Compound; Space group; System; Functional; Remark; Result
interstitial O near the interface of amorphous HfO2 on amorphous InGa3Zn2O8; -; 0.7 Å into the amorphous HfO2 from interface 1, bonded to 1 O at charge +2, bonded to 2 Hf + 2 Zn at charge -2; DFT-HSE06; "one site in one model; this method missed its lab check"; isotropic hyperfine coupling constant A_iso of the 17O nucleus with the most spin density, charge state +2 -44.3 MHz
a 6-layer stack of WS2 in AbA BcB CaC AbA CaC AbA stacking; -; sites lettered from the bottom, anions in capitals; r2SCAN+rVV10; not checked against measurements; computed band gap 1.19 eV
In-Zn-O in the amorphous phase (In:Zn at. ratio 1:5); -; "O atom (bonded to 3 In and 1 Zn; 3.11 Å from the defect) at an O vacancy (charge +2; the missing O was bonded to 2 In and 2 Zn; nearest metals In at 2.4 Å, In at 2.5 Å, Zn at 2.6 Å, Zn at 2.6 Å and Zn at 3.4 Å)"; HSE06 on r2SCAN geometries; "such values missed their lab check; a learned potential made the glass; the sign means little, as η is near 1"; ¹⁷O quadrupolar coupling constant C_Q 2.59 MHz
wurtzite AlN; P63mc; Hf on Al's site next to a vacancy of N, net spin 2 μB at charge 0 and 1 μB at charge -1; DFT-HSE06; "the carrier changes its orbital on the way; from an extrapolated curve; such barriers missed their lab check, and real ones can be far lower"; classical electron-capture energy barrier from the crossing of the configuration-coordinate curves, initial charge 0 0.15 eV
aqueous cleavage of the Si-O bond of Si(OH)3-OAs(OH)2 (a cluster model of arsenic-doped oxide) by OH⁻ with N(CH3)4⁺; -; with 3 extra water molecules treated explicitly, 1 mol L⁻¹ preassembled etchant, via an associative pathway; LC-ωPBE-D3(BJ)/SMD//B3LYP-D4; this method missed its lab check; "Gibbs energy of activation at 25 °C taken as the largest increase from the reactants or any preceding minimum 41.6 kJ/mol; log10 k (Eyring, per bond, k in s⁻¹, 25 °C, 1 M preassociated etchant) 5.5"
bare WC(0001), ending in W; -; ordered monolayer of the carboxylic acid C13H26O2 (R-COOH → RCOO* + ½ H2, R = dodecyl), 2-molecule cell, 5.47 molecules/nm²; rev-vdW-DF2; "this kind of calculation missed its lab check; such changes were mostly too negative; a carboxylate has bent over, and binds through its carbon too"; coating-induced work function change -1.25 eV
a free-standing (110) film of 6 cation layers cut from rutile (P42/mnm) GeO2; -; 2×1 cell, bare, doped with 1 Hf for Ge per 36 Å² cell, dopants in the outermost cation layer; PBEsol on r2SCAN+rVV10 geometries; not checked against measurements; "solution energy (taking up monoclinic HfO2 and giving off rutile GeO2) 1.341 eV per Hf; change in vacuum-level discontinuity on dopant incorporation (surface near the dopants minus remote surface) -0.20 eV"
α-quartz SiO2(0001), initially bare and closed by siloxane bridges, with 3.5 HCl per nm² added; -; recoil ejection of H from the surface, T = 0 K, cell area A = 1.44 nm², outward recoil ⊥ surface, outermost H bound to 1 surface O; DFT-r2SCAN; not checked against measurements; unrelaxed removal energy of neutral H (all atoms fixed) 5.45 eV
dissociation SiH2Cl2* → SiHCl2* + H* on the mixed Ru/Si-terminated RuSi(110) surface (CsCl structure) precovered with 16.5 Ru atoms per nm²; -; 0.97 nm² surface supercell; harmonic transition-state theory on rev-vdW-DF2; "this method missed its lab check on clean surfaces' barriers; the surface itself rearranges; the program warned about an electronic state; an adsorbed state may be short-lived; no saddle was found on the path; further bonds break past the saddle"; log10 of the reverse rate constant in s⁻¹ at 300 °C, per site at unit coverages -6.0
bilayer of H-MoSeTe (Se-Mo-Te from the bottom) on H-MoSeTe (Te-Mo-Se from the bottom) in AbA CbC stacking; -; stacking order: bottom → top, anions: uppercase; rev-vdW-DF2; not checked against measurements; "interlayer shear mode frequency in the rigid-layer approximation 15.5 cm^-1; rigid-layer breathing mode frequency 25.9 cm^-1"
cell of 16 ZnO formula units in the NaCl structure with 1 Be substituting for Zn; -; space group R3m, zero stress, pseudocubic axes with a ≤ b ≤ c; DFT (LDA); the same calculation in r2SCAN+rVV10 missed its lab check; "a-axis soft-mode frequency 177 cm^-1; frequency of the soft mode polarized along b 177 cm^-1; frequency of the soft mode polarized along c 177 cm^-1; relative contribution of the soft mode to the lattice dielectric constant along a 0.11; fractional soft-mode contribution to ε_ion along b 0.11; c-axis soft-mode contribution normalized to the c-axis ionic dielectric constant 0.11"
Al3Ta; I4/mmm; D0₂₂, [110] uniaxial compression, all other stress components zero; DFT-r2SCAN; past the first instability in r2SCAN; "relative volume change at 26% compressive strain -20.6 %; relative volume change at 28% compressive strain -22.3 %; relative volume change at 30% compressive strain -23.6 %"
bare Ru(0001); -; band of the symmetric Ru-N stretch of NH bonded to three Ru (one mode per cell) at the reacting site after the step NH2* → NH* + H* (earlier: NH2 is adsorbed alone), 1.0 nm² cell; r2SCAN+rVV10; "not checked against measurements; the product may have lower forms"; IIR per cell (E ⊥ surface) 0.4 km/mol
12.5 cat.% Gd + 6.25 cat.% Si co-doped tetragonal Hf0.5Zr0.5O2 (P42/nmc) with compensating O vacancies on 3.12% of O sites; -; unstressed, disorder represented by a single Hf13Zr13Gd4Si2O62 quasirandom cell; r2SCAN+rVV10; the tetragonal cell is distorted, and is tetragonal only on average; "average Z*_Born(Gd) 4.04 e; average Z*_Born(Hf) 5.22 e; average Z*_Born(Zr) 5.30 e; average Z*_Born(Si) 3.85 e; average Z*_Born(O) -2.59 e"
amorphous In-Ga-Zn oxide (In:Ga:Zn = 1:1:2); -; "In atom (with a share of the trapped electrons; neighbours O at 2.14, 2.16, 2.18 and 2.32 Å; nearest metal Ga at 2.58 Å; 4.2 Å from the defect) at interstitial H (charge -1; as a hydroxyl; nearest metals Zn at 2.5 Å, Ga at 2.5 Å, Zn at 2.6 Å, Ga at 2.7 Å and Zn at 2.8 Å)"; DFT-r2SCAN; "not checked against measurements; a learned potential made the glass; metals trap two of the electrons, and in HSE06 such forms are almost never as stable as charge +1; includes a lasting rearrangement of the glass; without the cell's charged background, about 0.2 eV higher per unit of positive charge; with the core hole its sign may differ"; "initial-state chemical shift of the In 1s binding energy from its mean in the defect-free film 0.10 eV; In 1s binding energy shift in the initial-state approximation, relative to the same atom without the defect 0.05 eV"
H-decorated V_O near the interface between Al2SiO5 and GaN(0001); -; interface 1, GaN (0001) (Ga face)/amorphous Al2SiO5, d = 0.8 Å into the Al2SiO5; DFT-r2SCAN; "one site in one model; a lower structure may be missing; the passivant doesn't stay bonded at the defect; not checked against measurements"; ΔE(passivation) with H2 molecules as the source or sink of atoms, for εF at midgap in GaN (negative values exothermic) -0.68 eV
arsenic atom replacing gallium in a free-standing GaS monolayer; -; -; dielectric-dependent range-separated hybrid r2SCAN; such values missed their lab check; "trap level Et − Ev (2+/+) 0.74 eV; trap depth Ec − Et (2+/+) 3.56 eV; (+2/+1) transition level referenced to vacuum -6.60 eV; trap level Et − Ev (+/0) 1.35 eV; trap depth Ec − Et (+/0) 2.94 eV; (+1/0) transition level referenced to vacuum -5.99 eV"
borophosphosilicate glass with three B and two P to 14 Si (modelled as Si28B6P4O75); -; one Cl2 molecule, at one cell's bottleneck, in a ring of 8 Si, 1 B, 2 P and 11 O atoms, centred 1.82 Å from the nearest atom of the undisturbed glass, closest contact Cl to O 2.68 Å; r2SCAN+rVV10; the glass is a bond-switching model; "jump length across the barrier 3.9 Å; largest net host-atom displacement for the hop across the barrier 0.8 Å; single-jump Ea from the less stable side (coarser settings) 0.69 eV; Em of that single hop from its lower-energy site (coarser settings) 0.74 eV"
gaseous sulfuryl chloride (SO2Cl2); -; S atom (bonded to 2 O and 2 Cl), isolated molecule; CCSD(T) with a fixed core hole on r2SCAN+rVV10 geometries; -; S 2p3/2 chemical shift referenced to the sulfur atom bonded to 2 H in the free H2S molecule 5.85 eV
wurtzite ZnO; P6_3mc; Ag-on-Zn substitution paired with a N-on-O substitution, charge +2, spin 1, about Cs symmetry, nucleus: Ag with 1 N at 2.13 Å and 2 O at 2.25 Å, part of the defect, 2.13 Å from the atom with the most spin; DFT-HSE06; "transition-metal guests' couplings missed their lab check; the orbital term is left out, and may be large"; "¹⁰⁷Ag isotropic hyperfine parameter A_iso -51.1 MHz; ¹⁰⁷Ag dipolar hyperfine coupling T (A∥ = a_iso + 2T) -6.00 MHz"
In-Ga-O in the amorphous phase (In:Ga at. ratio 2:1); -; "In atom (bonded to 5 O; to 6 O without the defect; 2.65 Å from the defect) at an O vacancy (charge 0; the missing O was bonded to 2 In and 2 Ga; nearest metals Ga at 1.6 Å, Ga at 1.7 Å, In at 2.6 Å, In at 2.8 Å and Ga at 3.4 Å)"; DFT-r2SCAN; "not checked against measurements; a learned potential made the glass; includes a lasting rearrangement of the glass; with the core hole its sign may differ"; "initial-state chemical shift of the In 1s binding energy from its mean in the defect-free film 0.34 eV; In 1s binding energy shift in the initial-state approximation, relative to the same atom without the defect 0.08 eV"
subsurface interstitial O under the stepped Rh(211) surface; -; the most weakly bound atom of an adsorbed layer of 5.6 O atoms/nm² (4 per cell), with the others left on the surface, most stable site 2.15 to 4.3 Å deep; rev-vdW-DF2; -; "O z-coordinate relative to the top atoms of the clean slab (positive towards vacuum) -2.95 Å; distance from the oxygen atom to its nearest rhodium neighbor 1.91 Å; distance d_O–O to the nearest neighbouring O of the overlayer 4.19 Å; net charge on oxygen (Bader partitioning) -0.81 e"
solid Cr(C11H12O)(CO)3 (C11H12O has SMILES C=C(C)C1Cc2ccccc2O1); -; molecular solid, space group P43212, 8 formula units in the primitive cell; PBE0-D4//rev-vdW-DF2; the same calculation in rev-vdW-DF2 missed its lab check on differences between like compounds; "electronic energy change on sublimation (no vibrational terms) 114.3 kJ/mol; enthalpy of sublimation at 298 K, estimated as the static sublimation energy minus 2RT 109.3 kJ/mol; ΔE_disp (D4 part of the static sublimation energy) 108.5 kJ/mol"
wurtzite CdS, space group P6₃mc (No. 186), doped with Br at 2.78% of the S sites (5.5×10^20 cm^-3); -; ordered neutral dopants, r2SCAN+rVV10 lattice parameters of the pristine host, spin-orbit coupling neglected; LAK on r2SCAN geometries; the same calculation in HSE06 missed its lab check; "ΔEBM (pristine host, rigid-band model, equal electron density) 1.026 eV; electron effective mass from the plasma frequency (undoped host, rigid bands, same n) 0.382 m_0; unscreened plasma energy of the undoped host in the rigid-band approximation at the same electron concentration 1.41 eV"
hydroxylated hexagonal La2O3(0001) (10.0 OH/nm²); -; "O atom (bonded to C, and to La of the surface; accepting an H bond from O) of intact adsorbed acetylacetone (enol), θ = 0.83 nm⁻²"; r2SCAN ΔSCF on r2SCAN+rVV10 geometries; "its lab check passed, but had no case like this; one of several forms of this termination; the surface is metastable, as it has a lower form; the substrate's O line converged slowly; at best metastable, as a reacted form is lower; a bond of the surface opens"; O 1s initial-state shift vs. the substrate line 1.23 eV
first transition state for cleavage of the Si-N bond in the silicon nitride cluster model Si(OH)F2-NHSiH3 by aqueous H2PO4⁻; -; "3 further explicit waters, etchant at 1 mol/L, associative path; at this point: Si-O forms"; B3LYP-D4/C-PCM; -; "Si–N_LG distance (LG: leaving group) 1.702 Å; modulus of the imaginary frequency ωi 139 cm^-1; forming Si–O bond distance 2.296 Å; angle of the bond being formed to the leaving-group bond 80 deg"
TS2 of H2SO5-mediated oxidation of the Si-Ge bond in the Si(GeH3)(OH)2-GeH3 cluster (SiGe model) in aqueous solution; -; "3 further explicit waters, etchant at 1 mol/L, its parts already together, multistep oxidation; at this point: Ge-O forms, Si-Ge breaks, O-O breaks and 2 H transfers"; B3LYP-D4/C-PCM; -; "Si–Ge_LG distance (LG: leaving group) 2.467 Å; modulus of the imaginary frequency ωi 401 cm^-1"
reaction Pt(CH3)3(Cp)* → Pt(cyclo[CCHCHCHCH])(CH3)3* + H* on Si-terminated PtSi(011) (axes b < a < c) precovered with 3.8 CH3 per nm²; -; 1.58 nm² surface supercell; RPBE//rev-vdW-DF2; the reactant is unbound in this method, so this means little; intrinsic activation energy of the surface step, from the adsorbed reactant 1.25 eV
Ge-Si bond oxidation by H2O2 + F⁻ (aqueous, SiGe cluster model Ge(SiH3)3-SiH3); -; +3 explicit H2O, [preassociated etchant] = 1 M, stepwise oxidation; PBE0-D3(BJ)/SMD//B3LYP-D4; this method missed its lab check; "G_rel of the reactant complex (RC) at 25 °C, with the infinitely separated reactants set to zero 20.2 kJ/mol; Gibbs free energy of the first transition state (Si-F bond formation) relative to the separated reactants at 25 °C 54.5 kJ/mol; Gibbs energy of the uncleaved intermediate referenced to infinitely separated reactants at 25 °C 31.6 kJ/mol; Gibbs energy of the second transition state relative to the separated reactants (Ge-O forms, Si-O forms, Ge-Si breaks and O-O breaks, 25 °C) 84.8 kJ/mol; relative Gibbs energy of the post-reaction complex (25 °C, separated reactants as zero) -349.7 kJ/mol"
amorphous Ga2O3; -; "O atom (bonded to 3 Ga; 2.64 Å from the defect) at interstitial H (charge -1; as H on metal; nearest metals Ga at 1.6 Å, Ga at 2.5 Å, Ga at 3.0 Å, Ga at 3.2 Å and Ga at 3.3 Å)"; DFT-r2SCAN; "not checked against measurements; a learned potential made the glass; usually not the lowest form at this charge; includes a lasting rearrangement of the glass; without the cell's charged background, about 0.2 eV higher per unit of positive charge; with the core hole its sign may differ"; "initial-state chemical shift of the O 1s binding energy from its mean in the defect-free film -0.44 eV; O 1s binding energy shift in the initial-state approximation, relative to the same atom without the defect 0.10 eV"
the reaction Ni(tmeda)Cl2(g) + 6 SiH3Cl(g) → NiSi2(s) + tmeda(g) + 4 SiH2Cl2(g) + 5 H2(g); -; tmeda: tetramethylethylenediamine; RPBE//rev-vdW-DF2; this method missed its lab check, putting depositions too far uphill; "ZPE-uncorrected reaction energy (electronic energies only) -2.24 eV; ΔrG at 200 °C, pi = 1 bar for every gas -4.09 eV; ΔrG at 300 °C, pi = 1 bar for every gas -4.42 eV; ΔrG at 400 °C, pi = 1 bar for every gas -4.77 eV"
bare θ-TaN(0001), Ta termination; -; ordered monolayer of the thiol C4H10S (R-SH → RS* + ½ H2, R = butyl), 1-molecule cell, 4.48 molecules/nm²; r2SCAN+rVV10 on rev-vdW-DF2 geometries; "this kind of calculation missed its lab check; such changes were mostly too negative"; coating-induced work function change -2.09 eV